Q: What does PBEsol ΔSCF on r²SCAN+rVV10 geometries give for an O atom (bonded to C, and to Ga of the surface; accepting an H bond from O) of intact adsorbed hexafluoroacetylacetone (enol) on clean β-Ga2O3(010) slab (θ = 0.73 nm⁻²) (remark: its lab check passed, but had no case like this; the surface is metastable, as it has a lower form; at best metastable, as a reacted form is lower; a bond of the surface opens)?
A: The O 1s core-level binding energy (CLBE, from the surface's pre-adsorption vacuum level, aligned to one measured peak) is 538.40 eV and the ΔBE(O 1s) vs. the substrate peak is 1.98 eV.

Q: What does HSE06 ΔSCF on r²SCAN+rVV10 geometries give for a surface O atom (bonded to 3 Zr, and to Zr of the adsorbate; 1.0 Å below the adsorbate-free surface's top heavy atom) beside the adsorbed product of the step O-Zr(NMe2)3* → O-Zr(NMe2)(NMeCH2)* + HNMe2 (earlier: Zr(NMe2)4 binds at O-H and loses NMe2 as HNMe2) on hydroxylated monoclinic ZrO2(-111), with 4.5 bridging OH per nm² (coverage 0.75 per nm²) (remark: its lab check passed, but had no case like this; the product may have lower forms)?
A: The O 1s core-level binding energy (CLBE, from the surface's pre-adsorption vacuum level, aligned to one measured peak) is 534.92 eV and the ΔBE(O 1s) vs. the substrate peak is 0.29 eV.

Q: What does PBEsol ΔSCF on r²SCAN geometries give for an O atom (bonded to 2 Hf at 2.10 to 2.25 Å and 2 W at 2.14 to 2.28 Å; 2.9 Å from the defect's centre; 1.7 Å into the amorphous HfO2 from the electrode's outer plane) at interstitial H (1.2 Å outside the electrode's outer plane) in a stack of amorphous HfO2 film with W(110) top and bottom electrodes and 6.2 × 10¹⁴ cm⁻² of extra oxygen (remark: atoms' shifts narrowly missed their lab check; one small model of the interface; the stack has a lower, rebuilt form; the oxide's binding energies are probably too high)?
A: The O 1s BE (vs. EF, calibrated to one measured line) is 531.16 eV.

Task: estimate the HSE06 ΔSCF on r²SCAN+rVV10 geometries result for a surface O atom (bonded to 3 Al; 1.3 Å below the adsorbate-free surface's top heavy atom) beside intact adsorbed PH3 on bare a-Al2O3 surface (θ = 0.90 nm⁻²) (remark: its lab check passed, but had no case like this; one small patch, and a learned potential made the glass).
Answer: O 1s core-level binding energy (CLBE, from the surface's pre-adsorption vacuum level, aligned to one measured peak) 537.34 eV and ΔBE(O 1s) vs. the substrate peak 0.51 eV

Task: estimate the r²SCAN ΔSCF on r²SCAN+rVV10 geometries result for a surface O atom (bonded to H and Al, and to Ga of the adsorbate; donating an H bond to O; level with the adsorbate-free surface's top heavy atom) beside intact adsorbed GaMe3 on AlN(10-10) with coadsorbed OH and H, one on each first-layer Al and N atom, respectively (θ = 1.08 nm⁻²) (remark: its lab check passed, but had no case like this; the surface is metastable, as it has a lower form).
Answer: O 1s core-level binding energy (CLBE, from the surface's pre-adsorption vacuum level, aligned to one measured peak) 536.56 eV

Task: estimate the PBEsol ΔSCF on r²SCAN+rVV10 geometries result for an O atom (bonded to Mo, and to In of the surface; one of 2 alike) of intact adsorbed MoO2Cl2 on pristine InP(110) (θ = 0.68 nm⁻²) (remark: its lab check passed, but had no case like this; less sure, as electrons probably drifted into a level that the hole pulls down).
Answer: O 1s core-level binding energy (CLBE, from the surface's pre-adsorption vacuum level, aligned to one measured peak) 535.81 eV

Q: What does r²SCAN ΔSCF on r²SCAN+rVV10 geometries give for an O atom (in C2H6O2Sb; bonded to H and Sb; accepting an H bond from O, donating an H bond to O) of the adsorbed product of the step O-Sb(OEt)2* + H2O → O-Sb(OH)(OEt)* + EtOH (earlier: Sb(OEt)3 binds at O-H and loses OEt as EtOH) on α-cristobalite SiO2(101) surface with 4.9 single silanol groups per nm² (θ = 0.61 nm⁻²) (remark: its lab check passed, but had no case like this; the product may have lower forms; less sure, as electrons probably drifted into a level that the hole pulls down)?
A: The O 1s core-level binding energy (CLBE, from the surface's pre-adsorption vacuum level, aligned to one measured peak) is 537.80 eV, the ΔBE(O 1s) vs. the substrate peak is -0.17 eV and the core-hole screening contribution to the O 1s BE shift relative to the substrate signal is -0.32 eV.

Task: estimate the HSE06 ΔSCF on r²SCAN+rVV10 geometries result for a surface O atom (bonded to 5 Mg, and to Ti of the adsorbate; 0.2 Å above the adsorbate-free surface's top heavy atom) beside intact adsorbed Ti(OiPr)4 on pristine MgO(100) (θ = 0.57 nm⁻²) (remark: its lab check passed, but had no case like this).
Answer: O 1s core-level binding energy (CLBE, from the surface's pre-adsorption vacuum level, aligned to one measured peak) 535.18 eV and ΔBE(O 1s) vs. the substrate peak 1.48 eV

Task: estimate the r²SCAN ΔSCF on r²SCAN+rVV10 geometries result for an O atom (bonded to H, and to 3 W of the surface) of intact adsorbed OH on pristine tungsten (110) substrate (θ = 0.88 nm⁻²) (remark: its lab check passed, but had no case like this).
Answer: O 1s binding energy (referenced to the Fermi level, calibrated to one measured line) 532.71 eV

Task: estimate the r²SCAN ΔSCF on r²SCAN+rVV10 geometries result for a surface O atom (bonded to H and Zn; accepting an H bond from O; 0.7 Å above the adsorbate-free surface's top heavy atom) beside intact adsorbed H2S on (0001) face of wurtzite-structure ZnO after hydroxylation, carrying 5.6 OH bridges per nm² (θ = 0.92 nm⁻²) (remark: its lab check passed, but had no case like this; the slab has an unscreened polarization field; the slab's own field lowers the top's lines by roughly 0.2 eV against the substrate's; at best metastable, as a reacted form is lower; a bond of the surface opens).
Answer: O 1s core-level binding energy (CLBE, from the surface's pre-adsorption vacuum level, aligned to one measured peak) 533.81 eV, ΔBE(O 1s) vs. the substrate peak 0.54 eV and initial-state component of the O 1s binding energy shift with respect to the substrate line -0.67 eV

Task: estimate the r²SCAN ΔSCF on r²SCAN+rVV10 geometries result for an O atom (bonded to C; O-C 1.14 Å; one of 5 alike) of intact adsorbed dicobalt hexacarbonyl tert-butylacetylene on bare (100)-oriented germanium surface with asymmetric dimers in a primitive (2×2) pattern (θ = 0.78 nm⁻²) (remark: its lab check passed, but had no case like this; partly dissociated, with a bond stretched by over 18%; less sure, as electrons probably drifted into a level that the hole pulls down).
Answer: O 1s core-level binding energy (CLBE, from the surface's pre-adsorption vacuum level, aligned to one measured peak) 538.26 eV

Q: What does r²SCAN ΔSCF on r²SCAN+rVV10 geometries give for a surface O atom (bonded to Ta, and to Si of the adsorbate; accepting an H bond from O; 1.1 Å below the adsorbate-free surface's top heavy atom) beside reacted SiH2Cl2 (split into ClH2Si (on O) and Cl (on Ta)) on amorphous Ta2O5 surface at a coverage of 4.7 OH per nm² (θ = 0.79 nm⁻²) (remark: its lab check passed, but had no case like this; one small patch, and a learned potential made the glass; the surface is metastable, as it has a lower form; other products may be lower)?
A: The O 1s core-level binding energy (CLBE, from the surface's pre-adsorption vacuum level, aligned to one measured peak) is 535.75 eV, the ΔBE(O 1s) vs. the substrate peak is 0.52 eV, the initial-state component of the O 1s binding energy shift with respect to the substrate line is -0.22 eV and the core-hole screening contribution to the O 1s BE shift relative to the substrate signal is 0.74 eV.

Q: What does PBEsol ΔSCF on r²SCAN+rVV10 geometries give for an O atom (bonded to Ti of the surface; accepting an H bond from N) of reacted O3 (split into HO2 (with H from the slab, on Ti) and O (on Ti)) on TiN(111) with a full NH adlayer extending the nitrogen sublattice (θ = 1.08 nm⁻²) (remark: its lab check passed, but had no case like this; an idealized termination; other products may be lower)?
A: The O 1s binding energy (referenced to the Fermi level, calibrated to one measured line) is 528.84 eV.

Q: What does r²SCAN ΔSCF give for an added O atom (bonded to 6 Ti at 2.19 to 2.21 Å; 4.3 Å into the electrode from the electrode's outer plane) at O on N's site (4.3 Å into the electrode from the electrode's outer plane) in a stack of amorphous ZrO2 between TiN(001) electrodes with 5.2 more O per nm² (remark: atoms' shifts narrowly missed their lab check; one small model of the interface)?
A: The O 1s BE (vs. EF, calibrated to one measured line) is 531.58 eV.

Task: estimate the PBEsol ΔSCF on r²SCAN+rVV10 geometries result for a surface O atom (bonded to 2 Ti, and to Si of the adsorbate; 0.9 Å below the adsorbate-free surface's top heavy atom) beside intact adsorbed Si(nPr)(OMe)3 on hydroxylated anatase TiO2 (001) facet with 4.7 singly coordinated OH groups per nm² (θ = 0.78 nm⁻²) (remark: its lab check passed, but had no case like this; the real surface's full reconstruction is left out).
Answer: O 1s core-level binding energy (CLBE, from the surface's pre-adsorption vacuum level, aligned to one measured peak) 536.43 eV and ΔBE(O 1s) vs. the substrate peak 0.75 eV

Q: What does r²SCAN ΔSCF on r²SCAN+rVV10 geometries give for a surface O atom (bonded to H and Hf, and to Sn of the adsorbate; 0.1 Å above the adsorbate-free surface's top heavy atom) beside intact adsorbed Sn(NMe2)4 on hydroxylated monoclinic HfO2(-111) surface (2.3 terminal OH/nm², 2.3 bridging OH/nm²) (θ = 0.76 nm⁻²) (remark: its lab check passed, but had no case like this; at best metastable, as a reacted form is lower)?
A: The O 1s core-level binding energy (CLBE, from the surface's pre-adsorption vacuum level, aligned to one measured peak) is 536.56 eV, the ΔBE(O 1s) vs. the substrate peak is 1.36 eV, the initial-state component of the O 1s binding energy shift with respect to the substrate line is 0.59 eV and the core-hole screening contribution to the O 1s BE shift relative to the substrate signal is 0.77 eV.

Task: estimate the r²SCAN ΔSCF on r²SCAN+rVV10 geometries result for an O atom (in HO2; bonded to H and O) of reacted O2 (turned into HO2 (with H from the slab, on C)) on fully H-covered 4H-SiC(000-1) (one adatom on each surface C site) (θ = 1.02 nm⁻²) (remark: other products may be lower; less sure, as electrons probably drifted into a level that the hole pulls down).
Answer: O 1s core-level binding energy (CLBE, from the surface's pre-adsorption vacuum level, aligned to one measured peak) 536.02 eV

Task: estimate the r²SCAN ΔSCF on r²SCAN+rVV10 geometries result for a surface O atom (bonded to 3 In, and to Ta of the adsorbate; 0.5 Å below the adsorbate-free surface's top heavy atom) beside reacted TaCl5 (split into Cl4Ta (on In and O) and Cl (on In)) on bixbyite In2O3 exposing an adsorbate-free (111) plane (θ = 0.56 nm⁻²) (remark: its lab check passed, but had no case like this; other products may be lower).
Answer: O 1s core-level binding energy (CLBE, from the surface's pre-adsorption vacuum level, aligned to one measured peak) 535.78 eV, ΔBE(O 1s) vs. the substrate peak 0.84 eV, initial-state component of the O 1s binding energy shift with respect to the substrate line 0.58 eV and core-hole screening contribution to the O 1s BE shift relative to the substrate signal 0.26 eV

Q: What does RPBE ΔSCF on r²SCAN+rVV10 geometries give for an O atom (bonded to C, and to Cu of the surface; accepting an H bond from O) of intact adsorbed hexafluoroacetylacetone (enol) on pristine copper (100) substrate (θ = 0.99 nm⁻²) (remark: its lab check passed, but had no case like this)?
A: The O 1s binding energy (referenced to the Fermi level, calibrated to one measured line) is 530.70 eV.

Task: estimate the r²SCAN ΔSCF on r²SCAN+rVV10 geometries result for an O atom (in C4H10O3P; bonded to H and P; donating an H bond to O) of reacted BuPO3H2 (split into C4H10O3P (on Mo) and H (on O)) on Mo(110)-(2×1)-O (θ = 1/2, 3-fold hollow sites) (θ = 0.55 nm⁻²) (remark: its lab check passed, but had no case like this; other products may be lower).
Answer: O 1s binding energy (referenced to the Fermi level, calibrated to one measured line) 533.39 eV

Task: estimate the RPBE ΔSCF on r²SCAN+rVV10 geometries result for an O atom (bonded to C; one of 2 alike) of intact adsorbed dicobalt hexacarbonyl tert-butylacetylene on pristine ruthenium (0001) substrate (θ = 0.63 nm⁻²) (remark: its lab check passed, but had no case like this; partly dissociated, with a bond stretched by over 18%; a charge-transfer final state, so the main line may lie higher).
Answer: O 1s binding energy (referenced to the Fermi level, calibrated to one measured line) 532.37 eV

Q: What does PBEsol ΔSCF on r²SCAN+rVV10 geometries give for an O atom (in C5H7O2; bonded to C, and to 2 La of the surface) of reacted acetylacetone (enol) (split into C5H7O2 (on La) and H (on O)) on hydroxylated (0001) slab of hexagonal La2O3 (OH coverage: 10.0 nm⁻²) (θ = 0.83 nm⁻²) (remark: its lab check passed, but had no case like this; one of several forms of this termination; the surface is metastable, as it has a lower form; other products may be lower; a little less sure, as it converged slowly)?
A: The O 1s core-level binding energy (CLBE, from the surface's pre-adsorption vacuum level, aligned to one measured peak) is 535.35 eV.

Q: What does LAK ΔSCF on r²SCAN geometries give for an added O atom (bonded to 1 Pt at 2.00 Å and 2 Hf at 2.06 to 2.07 Å; 1.9 Å into the monoclinic HfO2(010) from the electrode's outer plane) at interstitial O (1.9 Å into the monoclinic HfO2(010) from the electrode's outer plane) in a stack of monoclinic-phase HfO2(010) between two Pt(111) electrodes (remark: atoms' shifts narrowly missed their lab check; one small model of the interface; the oxide's binding energies are probably too high)?
A: The O 1s BE (vs. EF, calibrated to one measured line) is 529.29 eV.

Q: What does r²SCAN ΔSCF on r²SCAN+rVV10 geometries give for an O atom (bonded to C; O-C 1.15 Å; one of 2 alike) of intact adsorbed dicobalt hexacarbonyl tert-butylacetylene on pristine RuAl(110) (θ = 1.00 nm⁻²) (remark: its lab check passed, but had no case like this; partly dissociated, with a bond stretched by over 18%; at best metastable, as a reacted form is lower; a charge-transfer final state, so the main line may lie higher)?
A: The O 1s binding energy (referenced to the Fermi level, calibrated to one measured line) is 532.19 eV.

Q: What does r²SCAN ΔSCF on r²SCAN+rVV10 geometries give for an O atom (in O3Ru; bonded to Ru) of the adsorbed product of the step RuO4 → RuO3* + O* on pristine iridium (111) substrate (θ = 0.98 nm⁻²) (remark: its lab check passed, but had no case like this; the product may have lower forms)?
A: The O 1s binding energy (referenced to the Fermi level, calibrated to one measured line) is 529.28 eV.

Task: estimate the RPBE ΔSCF on r²SCAN+rVV10 geometries result for an O atom (bonded to Ru) of intact adsorbed RuO4 on pristine palladium (111) substrate (θ = 0.95 nm⁻²) (remark: its lab check passed, but had no case like this; a charge-transfer final state, so the main line may lie higher).
Answer: O 1s binding energy (referenced to the Fermi level, calibrated to one measured line) 529.09 eV

Task: estimate the r²SCAN ΔSCF on r²SCAN+rVV10 geometries result for an O atom (bonded to O, and to Ge of the surface) of intact adsorbed O3 on bare Si0.5Ge0.5(100) in the p(2×2) buckled-dimer reconstruction (θ = 0.82 nm⁻²) (remark: one random arrangement of the alloy; at best metastable, as a reacted form is lower; less sure, as electrons probably drifted into a level that the hole pulls down).
Answer: O 1s core-level binding energy (CLBE, from the surface's pre-adsorption vacuum level, aligned to one measured peak) 536.71 eV

Q: What does PBEsol ΔSCF on r²SCAN geometries give for an O atom (bonded to 2 Al at 1.72 to 1.86 Å and 1 La at 2.29 Å; bonded to the added La; 3.5 Å into the amorphous Al2O3 from the electrode's outer plane) at La on Al's site (2.4 Å into the amorphous Al2O3 from the electrode's outer plane) in a stack of amorphous Al2O3 film with Mo(110) top and bottom electrodes and 6.2 × 10¹⁴ cm⁻² of extra oxygen (remark: atoms' shifts narrowly missed their lab check; one small model of the interface; the stack has a lower, rebuilt form; the oxide's binding energies are probably too high)?
A: The O 1s BE (vs. EF, calibrated to one measured line) is 530.82 eV.

Q: What does PBEsol ΔSCF on r²SCAN geometries give for an added O atom (bonded to 6 Ti at 2.18 to 2.21 Å; 4.2 Å into the electrode from the electrode's outer plane) at O on N's site (4.2 Å into the electrode from the electrode's outer plane) in a stack of TiN(001)–monoclinic HfO2(010)–TiN(001) sandwich structure (remark: atoms' shifts narrowly missed their lab check; one small model of the interface; the stack has a lower, rebuilt form)?
A: The O 1s BE (vs. EF, calibrated to one measured line) is 531.39 eV.

Task: estimate the RPBE ΔSCF on r²SCAN+rVV10 geometries result for an O atom (in C2H3O; bonded to C, and to 3 Ta of the surface) of reacted acetic acid (split into C2H3O (on Ta), O (on Ta) and H (on Ta)) on bare θ-TaN(0001), ending in Ta (θ = 1.12 nm⁻²) (remark: its lab check passed, but had no case like this; the surface is metastable, as it has a lower form; other products may be lower).
Answer: O 1s binding energy (referenced to the Fermi level, calibrated to one measured line) 532.29 eV